We ran HSE03 on sulfur substituting for oxygen (SO) (3-fold site) in a sheet of MnTeMoO6 (site fraction 1/24) (remark: not the ground state; doubtful) and found that its electron affinity (EA) is 4.69 eV.